Simulation summary

Crystal & Space group & Theory & Result \\
\hline
monoclinic AuPd4Sb & C2/m & r2SCAN & bare intraband plasma frequency ħω_p 5.10 eV; minimum unscreened ħω_p over polarizations 4.59 eV; −ε_1/ε_2 at 633 nm 0.50; absorptance averaged over the solar spectrum in the opaque limit 36 %; luminous transmittance T_lum for a 10 nm thin film 27 %; spectral width of the hyperbolic regime 0.00 eV \\
TaCu2Au3 & P4/mmm & r2SCAN & bare intraband plasma frequency ħω_p 6.61 eV; minimum unscreened ħω_p over polarizations 5.50 eV; −ε_1/ε_2 at 633 nm 0.95; absorptance averaged over the solar spectrum in the opaque limit 29 %; luminous transmittance T_lum for a 10 nm thin film 35 %; spectral width of the hyperbolic regime 0.00 eV \\
rhombohedral ClFIU & R3m & r²SCAN+rVV10 & V/N 26.9 Å^3/atom \\
Bi2SnS4 & R-3m & r²SCAN+rVV10 & energy spacing of the two uppermost valence bands 1.00 eV \\
tetragonal Au4BiSr2Zn3 & P-4m2 & r2SCAN & CIE 1976 lightness 87; CIELAB red-green coordinate a* -1; b* value 1; C* (CIELAB color) 2 \\
La4Ni2GaGe4 & C2/m & r2SCAN & CIE 1976 lightness 76; CIELAB red-green coordinate a* 1; b* value 2; C* (CIELAB color) 2 \\
tetragonal Cr3MnRh12 & P4/mmm & r2SCAN & per-atom electron population of the occupied Cr(3d) states 4.9; occupied Cr 3d band center relative to the Fermi level -2.40 eV; per-atom electron population of the occupied Mn(3d) states 5.5; occupied Mn 3d band center relative to the Fermi level -3.19 eV; per-atom electron population of the occupied Rh(4d) states 8.2; occupied Rh 4d band center relative to the Fermi level -3.01 eV \\
trigonal Te8V5 & P-3m1 & r²SCAN+rVV10 & bulk resistivity times mean free path along the axis where the product is largest 76.9 ×10⁻¹⁶ Ω m²; transport spin polarisation -9 % \\
CsK2PtO2 & Pnnm & r²SCAN+rVV10 & average Cs Bader charge 0.79 e; average K Bader charge 0.79 e; average Pt Bader charge -0.02 e; average O Bader charge -1.18 e \\
rhombohedral Br6Ga2InY & R3 & r²SCAN+rVV10 & electron DOS mass m_de 5.2 m_0; effective conduction band density of states (300 K) 2.9e+20 cm^-3; energy separation to the next conduction band 0.09 eV; hole effective mass 1.2 m_0; valence band DOS mass 1.6 m_0; effective density of states in the valence band at 300 K 5e+19 cm^-3 \\
La2PtCu3Sn4 & P-4m2 & r2SCAN & per-atom electron population of the occupied Cu(3d) states 9.7; occupied Cu 3d band center relative to the Fermi level -3.33 eV; per-atom electron population of the occupied Sn(5s) states 1.4; occupied Sn 5s band center relative to the Fermi level -7.67 eV; per-atom electron population of the occupied Sn(5p) states 2.9; occupied Sn 5p band center relative to the Fermi level -3.01 eV \\
rhabdophane-type O4PSm & P6_422 & r2SCAN & electron DOS mass m_de 0.75 m_0; effective conduction band density of states (300 K) 1.6e+19 cm^-3; energy separation to the next conduction band 0.61 eV; hole effective mass 3.8 m_0; valence band DOS mass 3.9 m_0; effective density of states in the valence band at 300 K 1.9e+20 cm^-3 \\